Computed values

When the O site occupied by C in a stack of amorphous HfO$_{2}$ between two TiN(001) contacts with an extra 5.2 O per nm² (8.1 angstrom from the electrode's outer atomic plane at interface no. 1, inside non-crystalline HfO$_{2}$, bonding partners 4 Hf, 8.6×10¹³ per square centimetre) is calculated with r2SCAN (remark: one site in one model; the defect moves or rebonds away from this site; includes another atom's leaving its site; includes a wider rearrangement of the stack; not checked against measurements), the formation energy at the electrode's Fermi level (against graphite and O2 molecules) is 7.72 eV.